1. BeO (space group F-43m): TPSS (remark: doubtful: it includes the strain energy of another functional's geometry) energy per atom referenced to the P42/mnm structure -11.95 meV atom⁻¹
2. CO2 (space group Pbcn): HSE06+D3 energy per atom referenced to the P42/mnm structure 4.31 meV atom⁻¹
3. CSe₂ (space group Pa3̄): PBEsol+D3 (remark: doubtful: it includes the strain energy of another functional's geometry) energy per atom referenced to the P42/mnm structure -15.32 meV atom⁻¹